Computed values

When amorphous Si36Al35Y29 oxide is calculated with r2SCAN+rVV10 (remark: a learned potential made the glass; this method failed its lab check; its conductivities tend to be low), the thermal conductivity at 100 K from Allen-Feldman theory is 0.434 W/(m K), the thermal conductivity at 150 K from Allen-Feldman theory is 0.612 W/(m K), the thermal conductivity at 200 K from Allen-Feldman theory is 0.738 W/(m K), the thermal conductivity at 250 K from Allen-Feldman theory is 0.828 W/(m K), the thermal conductivity at 400 K from Allen-Feldman theory is 0.978 W/(m K) and the thermal conductivity at 500 K from Allen-Feldman theory is 1.03 W/(m K).
When amorphous La2O3-GeO2-TiO2-Ta2O5 (35.1 mol% TiO2, 20.1 mol% La2O3 and 9.7 mol% Ta2O5, balance GeO2) is calculated with r2SCAN+rVV10 (remark: a learned potential made the glass; this method failed its lab check; its conductivities tend to be low), the thermal conductivity at 600 K from Allen-Feldman theory is 0.831 W/(m K).
We ran r2SCAN+rVV10 on amorphous SnO2-SiO2-Ga2O3 (33.3 mol% SiO2 and 14.9 mol% Ga2O3, balance SnO2) (remark: a learned potential made the glass; this method failed its lab check; its conductivities tend to be low) and found that its thermal conductivity at 100 K from Allen-Feldman theory is 0.376 W/(m K), its thermal conductivity at 150 K from Allen-Feldman theory is 0.488 W/(m K), its thermal conductivity at 200 K from Allen-Feldman theory is 0.562 W/(m K), its thermal conductivity at 250 K from Allen-Feldman theory is 0.613 W/(m K), its thermal conductivity at 400 K from Allen-Feldman theory is 0.695 W/(m K) and its thermal conductivity at 500 K from Allen-Feldman theory is 0.722 W/(m K).
We ran r2SCAN+rVV10 on amorphous HfO2-Al2O3 (32.5 mol% Al2O3, balance HfO2) (remark: a learned potential made the glass; this method failed its lab check; its conductivities tend to be low) and found that its thermal conductivity at 600 K from Allen-Feldman theory is 1.13 W/(m K).
When amorphous In90W10 oxide is calculated with r2SCAN+rVV10 (remark: a learned potential made the glass; this method failed its lab check; its conductivities tend to be low), the thermal conductivity at 100 K from Allen-Feldman theory is 0.424 W/(m K), the thermal conductivity at 150 K from Allen-Feldman theory is 0.554 W/(m K), the thermal conductivity at 200 K from Allen-Feldman theory is 0.643 W/(m K), the thermal conductivity at 250 K from Allen-Feldman theory is 0.703 W/(m K), the thermal conductivity at 400 K from Allen-Feldman theory is 0.795 W/(m K) and the thermal conductivity at 500 K from Allen-Feldman theory is 0.821 W/(m K).
We ran r2SCAN+rVV10 on amorphous Ta39Zr38Hf23 oxide (remark: a learned potential made the glass; this method failed its lab check; its conductivities tend to be low) and found that its thermal conductivity at 100 K from Allen-Feldman theory is 0.412 W/(m K), its thermal conductivity at 150 K from Allen-Feldman theory is 0.569 W/(m K), its thermal conductivity at 200 K from Allen-Feldman theory is 0.687 W/(m K), its thermal conductivity at 250 K from Allen-Feldman theory is 0.774 W/(m K), its thermal conductivity at 400 K from Allen-Feldman theory is 0.918 W/(m K) and its thermal conductivity at 500 K from Allen-Feldman theory is 0.964 W/(m K).
We ran r2SCAN+rVV10 on amorphous Nb2O5-TiO2-BaO-SiO2 (25.5 mol% TiO2, 18.4 mol% BaO and 14.2 mol% SiO2, balance Nb2O5) (remark: a learned potential made the glass; this method failed its lab check; its conductivities tend to be low) and found that its thermal conductivity at 100 K from Allen-Feldman theory is 0.373 W/(m K), its thermal conductivity at 150 K from Allen-Feldman theory is 0.509 W/(m K), its thermal conductivity at 200 K from Allen-Feldman theory is 0.606 W/(m K), its thermal conductivity at 250 K from Allen-Feldman theory is 0.677 W/(m K), its thermal conductivity at 400 K from Allen-Feldman theory is 0.799 W/(m K) and its thermal conductivity at 500 K from Allen-Feldman theory is 0.840 W/(m K).
We ran r2SCAN+rVV10 on amorphous Ta2O5-ZrO2-Y2O3 (30.1 mol% Ta2O5 and 9.8 mol% Y2O3, balance ZrO2) (remark: a learned potential made the glass; this method failed its lab check; its conductivities tend to be low) and found that its thermal conductivity at 100 K from Allen-Feldman theory is 0.411 W/(m K), its thermal conductivity at 150 K from Allen-Feldman theory is 0.567 W/(m K), its thermal conductivity at 200 K from Allen-Feldman theory is 0.682 W/(m K), its thermal conductivity at 250 K from Allen-Feldman theory is 0.765 W/(m K), its thermal conductivity at 400 K from Allen-Feldman theory is 0.900 W/(m K) and its thermal conductivity at 500 K from Allen-Feldman theory is 0.943 W/(m K).
We ran r2SCAN+rVV10 on amorphous MgO-doped SiO2 (13 mol% MgO) (remark: a learned potential made the glass; the cells have voids; this method failed its lab check; its conductivities tend to be low) and found that its thermal conductivity at 600 K from Allen-Feldman theory is 1.10 W/(m K).
We ran r2SCAN+rVV10 on amorphous S44Si24Ge16Se16 (remark: a learned potential made the glass; this method failed its lab check; its conductivities tend to be low) and found that its thermal conductivity at 600 K from Allen-Feldman theory is 0.206 W/(m K).
When amorphous Zn0.65In0.25Sn0.1O1.225 is calculated with r2SCAN+rVV10 (remark: a learned potential made the glass; this method failed its lab check; its conductivities tend to be low), the thermal conductivity at 600 K from Allen-Feldman theory is 0.899 W/(m K).
We ran r2SCAN+rVV10 on amorphous Se81Ge11S8 (remark: a learned potential made the glass; this method failed its lab check; its conductivities tend to be low) and found that its thermal conductivity at 600 K from Allen-Feldman theory is 0.127 W/(m K).